Computed values

| formula | space group | system | functional | remark | substitution energy E_sub [eV] |
|---|---|---|---|---|---|
| Cd2Zn2S3Se | P3m1 | point defect Br_S (site 2 of 3), 1 out of 12 | r2SCAN | - | 1.40 |
| Mo2S3Se | P-1 | point defect Fe_Mo (next to 4 S and 2 Se), 1 out of 8 | PBE+D3(BJ) | - | 2.59 |
| TiSn3Se8 | P-3m1 | In substituting for Sn (site 2 of 2), 1 in 9 | LDA | - | 0.21 |
| Mg2Zn4S3Te3 | Cm | point defect Ga_Zn (next to 1 S and 3 Te), 1 out of 12 | PET-MAD-S 1.6 (machine-learned potential) | - | 0.73 |
| Sn2GeSi | P3m1 | point defect P_Si (next to 4 Sn), 1 out of 8 | r2SCAN | - | 0.22 |
| BiSbSe3 | R3m | point defect Sn_Sb, 1 out of 7 | PET-OMat-S+D3(BJ) (machine-learned potential) | - | -0.35 |
| BaSrTi2O6 | R3m | point defect Ni_Ti (site 1 of 2), 1 out of 8 | PBE | doubtful: it includes the strain energy of another functional's geometry | 8.61 |
| Sn3GeO8 | Pmmm | point defect F_O (site 1 of 4), 1 out of 16 | PBE | - | -0.29 |
| MgRuSn4 | I4/mcm | Ag substituting for Mg, 1 in 4 | BLYP | doubtful: it includes the strain energy of another functional's geometry | 0.83 |
| Al3As2Sb | Imm2 | point defect Ge_Sb, 1 out of 5 | PBEsol | - | 0.91 |
| C15 ZrV2 | Fd-3m | Ru substituting for V, 1 in 16 | optB88-vdW | doubtful: it includes the strain energy of another functional's geometry | -1.99 |
| GeSi3O8 | Cmmm | N substituting for O (site 3 of 3), 1 in 32 | r2SCAN+D3(BJ)-ATM | - | 4.66 |
| delafossite CuInO2 | R-3m | Pb substituting for In, 1 in 7 | r2SCAN+rVV10 | - | 2.51 |
| WMo2ReS8 | Pmm2 | point defect Fe_Mo (site 2 of 2), 1 out of 4 | PET-OMat-S (machine-learned potential) | doubtful: it includes the strain energy of another functional's geometry | 2.42 |
| Ca2NH | P-3m1 | point defect O_N, 1 out of 9 | PBE | - | -3.16 |
| Ge5Si | P21 | Mn substituting for Si, 1 in 4 | PBEsol | doubtful | 1.85 |
| CuAlTe2 | I-42d | Cd substituting for Al, 1 in 8 | LDA | doubtful: it includes the strain energy of another functional's geometry | 0.69 |
| 4H-SiC | - | point defect P_C (site 1 of 2), 1-in-16 doping, with -1.6% equibiaxial strain parallel to (0001) | PBEsol | doubtful | 3.21 |
| Nb2C | P-3m1 | point defect B_C, 1 out of 9 | PBE | - | 0.69 |
| WSe2 | - | vanadium replacing tungsten in a sheet, 1 out of 12 | SevenNet-l3i5 (machine-learned potential) | - | -0.70 |
| Mg5ZnO6 | C2/m | point defect In_Mg (site 3 of 3), 1 out of 10 | PBEsol | - | 5.13 |
| Hf2GaSb3 | P-4m2 | point defect Hg_Ga, 1 out of 4 | PET-MAD-S 1.6 (machine-learned potential) | - | 0.82 |
| wolframite-type MnMoO4 | - | point defect Fe_Mn, 1 out of 4 | vdW-DF-C09 | not the ground state; doubtful: it includes the strain energy of another functional's geometry | 1.04 |
| Zn2PBr | P3m1 | point defect Si_P, 1 out of 9 | r2SCAN | doubtful | 1.91 |